Simulation summary

hydroxylated monoclinic HfO2(-111), with 2.3 terminal OH and 2.3 bridging OH per nm², Zr atom (in C9H17N2Zr; bonded to 2 N and 5 C, and to 2 O of the surface) of the adsorbed product of the step O-H* + ZrCp(NMe2)3 → O-Zr(C5H5)(NMe2)2* + HNMe2, coverage 0.76 per nm²; PBEsol ΔSCF on r2SCAN+rVV10 geometries (remark: its lab check passed, but had no case like this; its calibration, in a metal, may not carry over; the product may have lower forms; less sure for a transition metal in a compound); BE(Zr 3d5/2) relative to E_vac of the surface prior to adsorption (single-line experimental calibration) 185.81 eV
clean monoclinic ZrO₂(1̄11) surface, surface Zr atom (bonded to 7 O, and to O of the adsorbate; 1.5 Å below the adsorbate-free surface's top heavy atom) beside intact adsorbed O3, coverage 0.75 per nm²; PBEsol ΔSCF on r2SCAN+rVV10 geometries (remark: its lab check passed, but had no case like this; its calibration, in a metal, may not carry over; less sure for a transition metal in a compound); BE(Zr 3d5/2) relative to E_vac of the surface prior to adsorption (single-line experimental calibration) 186.42 eV